| Crystal | System | Theory | Remark | C_Q(⁷¹Ga) [MHz] | Quadrupole asymmetry parameter η |
|---|---|---|---|---|---|
| non-crystalline In-Ga oxide of metal composition In:Ga = 1:1 | Ga atom (bonded to 4 O; 3.56 Å from the defect) at interstitial H (charge -1; as a hydroxyl; nearest metals Ga at 2.4 Å, In at 2.6 Å, Ga at 2.9 Å, Ga at 3.0 Å and Ga at 3.1 Å) | r²SCAN | such values missed their lab check; a learned potential made the glass; metals trap two of the electrons, and in HSE06 such forms are almost never as stable as charge +1; includes a lasting rearrangement of the glass | 16.1 | 0.78 |